DFT results

With PBEsol, we obtain for Ti3CoRu2Si3 (Amm2, no. 38) (remark: doubtful: the cell and its end members may not have kept one structure) an energy of mixing from TiCoSi and TiRuSi in the P-62m structure of 7.547 meV/atom.